Computed values

Formula; Symmetry; Theory; Bulk modulus [GPa]
HfAgZn; P4/nmm; GGA-PBEsol; 117
hexagonal CCdNb2; P6_3/mmc; GGA-PBEsol; 163
orthorhombic ordered Cd0.25Hg0.75S0.5Te0.5; Amm2; PET-OMAD-S (machine-learned potential); 48
Sn3TaC; Pm-3m; HISS; 109
tetragonal Ni2PtSc3; P4/mmm; MACE-MPA-0 (machine-learned potential); 115
monoclinic S5Ta2; C2/c; SevenNet-l3i5+D3(BJ) (machine-learned potential); 63
orthorhombic N3WZr2; Immm; GGA-PBEsol; 302
trigonal InMg2Pd3; P-3m1; PET-OMAD-S (machine-learned potential); 109
orthorhombic ordered Cd0.25Hg0.5Zn0.25Te; Amm2; LDA; 47
cubic CdPd4Sc; F-43m; MACE-MPA-0 (machine-learned potential); 119
Zr4TiIn; P4/mmm; HSE; 96
tetragonal ordered WGe0.25Si1.75; P4mm; MACE-MPA-0 (machine-learned potential); 294